* Sr2NbO4 (space group I4/mmm), under an applied pressure of 10 GPa: HSE06 hybrid DFT density of states within about 0.2 eV of the Fermi level 0.266 states/eV per atom
* SrIrGe2 (space group R-3m): PBEsol+SOC density of states within about 0.2 eV of the Fermi level 0.595 states/eV per atom
* Zr2Ti2GeSi (space group P4mm), -1% biaxial strain in the (001) plane: HSE06 hybrid DFT density of states within about 0.2 eV of the Fermi level 0.657 states/eV per atom, energy relative to the unstrained cell 2.829 meV/atom, mean in-plane stress, positive in tension -2.801 GPa
* Cu2Ag3 (space group Immm), on the lattice of Au2Ag3: r2SCAN meta-GGA density of states within about 0.2 eV of the Fermi level 0.284 states/eV per atom
* HfGe (space group P63/mmc), started as NiAs type: HSE06 hybrid DFT density of states within about 0.2 eV of the Fermi level 0.285 states/eV per atom, mean Fermi velocity 5.933 10⁵ m/s
* Ti3RePt2 (space group P4/mmm): PBEsol+SOC density of states within about 0.2 eV of the Fermi level 0.965 states/eV per atom
* Co4ZrTaSi4 (space group Cmmm), +1.6% equibiaxial strain in (001), other strain components zero: HSE06 hybrid DFT density of states within about 0.2 eV of the Fermi level 0.300 states/eV per atom, energy relative to the unstrained cell 10.83 meV/atom, mean in-plane stress, positive in tension 8.182 GPa
* Na3HgF6 (space group R3), under an applied pressure of 4 GPa: HSE12s (remark: doubtful: the average over energy may be far from the value at the Fermi level itself, and can even change the other way) density of states within about 0.2 eV of the Fermi level 0.967 states/eV per atom
* TaCuGaAl (space group Pmmm): HSE06 hybrid DFT density of states within about 0.2 eV of the Fermi level 0.180 states/eV per atom, mean Fermi velocity 8.552 10⁵ m/s, shear modulus (Hill average) 93.16 GPa, Young's modulus (Hill average) 232.4 GPa, Poisson's ratio (Hill average) 0.248, longitudinal speed of sound in a polycrystal 5.373 km/s
* CSi3 (space group Cmcm): mTASK density of states within about 0.2 eV of the Fermi level 0.052 states/eV per atom
* BaRuAs (space group P4/nmm), (001)-plane biaxial strain: +2%: r2SCAN meta-GGA density of states within about 0.2 eV of the Fermi level 0.603 states/eV per atom, energy relative to the unstrained cell 8.995 meV/atom, mean in-plane stress, positive in tension 2.453 GPa
* Cu2InMnSe4 (space group I-42m): r2SCAN meta-GGA density of states within about 0.2 eV of the Fermi level 0.377 states/eV per atom, spin polarisation near the Fermi level 93.82 %, largest spin moment on one atom 4.234 μB
* NbCu (space group Cmcm): HSE06 hybrid DFT density of states within about 0.2 eV of the Fermi level 0.576 states/eV per atom
* Mg2YAs2 (space group P-3m1): PBEsol+SOC density of states within about 0.2 eV of the Fermi level 0.339 states/eV per atom
* ordered In2S0.5Se0.5 (space group C2/m), +2% equibiaxial strain in (001), other strain components zero: r2SCAN meta-GGA density of states within about 0.2 eV of the Fermi level 0.262 states/eV per atom, energy relative to the unstrained cell 4.186 meV/atom, mean in-plane stress, positive in tension 1.138 GPa
* GaAlNAs (space group P3m1), under an applied pressure of 6 GPa: r2SCAN meta-GGA density of states within about 0.2 eV of the Fermi level 0.108 states/eV per atom, Drude plasma energy (mean over directions) 2.353 eV, Drude plasma energy (in the basal plane) 2.556 eV, Drude plasma energy (along c) 1.881 eV, resistivity times mean free path, ρλ (mean over directions) 49.92 10⁻¹⁶ Ω m², resistivity times mean free path, ρλ (in the basal plane) 39.81 10⁻¹⁶ Ω m²